First-principles data

| Formula | System | Theory | Remark | Energy of the transition state less that on the clean surface, both relative to the gas [eV] |
|---|---|---|---|---|
| the reaction HCOOH* → CHOH* + O* on Ru(10-15) precovered with 1.2 chd per nm² | 1.69 nm² cell, chd: 1,3-cyclohexadiene | r2SCAN+rVV10//rev-vdW-DF2 | the same calculation in rev-vdW-DF2 missed its lab check on clean surfaces' barriers; the clean surface was searched harder than the layer; the clean surface's cell may differ in width | 0.10 |
| reaction AlH3(N(CH3)3)* → AlH2(N(CH3)3)* + H* on Al-terminated RuAl(100) precovered with 3.1 (Cp) per nm² | simulation cell of 1.61 nm² in the surface plane | optB88-vdW//rev-vdW-DF2 | the same calculation in rev-vdW-DF2 missed its lab check on clean surfaces' barriers; the clean surface's cell may differ in width | 1.15 |